Calculated properties

A pair made of the fluorine interstitial and carbon on the oxygen site in m-hafnium oxide was studied in HSE06 (remark: C_O–F_i can rearrange into a lower defect; F_i can rearrange into a lower defect), where its complex binding energy (C$_{\mathrm{O}}^{+1}$ + F$_{\mathrm{i}}^{-1}$ -> (C$_{\mathrm{O}}$–F$_{\mathrm{i}}$)$^{0}$, energy released on pairing) equals 1.84 eV and its complex binding energy (C$_{\mathrm{O}}^{-2}$ + F$_{\mathrm{i}}^{-1}$ -> (C$_{\mathrm{O}}$–F$_{\mathrm{i}}$)$^{-3}$, energy released on pairing) equals -0.17 eV.